## ZnCd2CaS4 (space group #160)
r2SCAN+rVV10 results
remark: doubtful: it includes the strain energy of another functional's geometry
E_form: -1.14 eV per atom

## Bi4As2Se3S (space group Cm)
r2SCAN+D4 results
remark: doubtful: it includes the strain energy of another functional's geometry
E_form: -0.29 eV per atom

## Cd2Ti3 (space group #166)
r2SCAN results
E_form: 0.06 eV per atom

## MgCdZnTeSe2 (space group Pm)
r2SCAN-L results
remark: doubtful: it includes the strain energy of another functional's geometry
E_form: -0.84 eV per atom

## ZnV2Nb3 (space group #65)
HSE06 results
remark: doubtful: it relaxed to a cell whose proportions differ from the given one's by over 8%
E_form: 0.01 eV per atom

## Al4PtRh3 (space group #123)
r2SCAN results
E_form: -1.11 eV per atom

## SrRa3O4 (space group #65)
r2SCAN+D4 results
E_form: -2.64 eV per atom

## Al2Cu2NiRhNb2 (space group #115)
PBEsol results
E_form: -0.36 eV per atom